First-principles data

PBEsol predicts that the neutral V_Nb defect in zircon-type BNbO4 (36-atom host supercell, chemical potentials taken from the elemental phases) (remark: doubtful: it includes the strain energy of another functional's geometry) has a defect formation energy of 17.3 eV.
PET-OMAD-S (machine-learned potential) gives the neutral Sc_In defect in In2N5Sc3 (C2/m, #12) (30-atom host supercell, chemical potentials taken from the elemental phases) a defect formation energy of -4.6 eV.
PET-OMat-S+D3(BJ) (machine-learned potential) predicts that the neutral V_S defect (next to 3 Pt) in PtS2Se2Sn (P3m1, #156) (24-atom host supercell, chemical potentials taken from the elemental phases) has a defect formation energy of 2.3 eV.
PBE predicts that the neutral V_In defect in InN4Sc2Y (I-4m2, #119) (32-atom host supercell, chemical potentials taken from the elemental phases) has a defect formation energy of 4.0 eV.